{"formula": "Sc2S3", "sg": "C2/m, monoclinic", "case": "P at the S position, site 8j at 0.25 0.34 0.76", "xc": "r2SCAN with HSE06 band edges", "emission width at 300 K (electron capture at charge 0) [eV]": 0.40}
{"formula": "lakargiite (CaZrO3)", "case": "Li at the Ca position", "xc": "DD-RSH-CAM", "emission width at 300 K (electron capture at charge 0) [eV]": 0.77}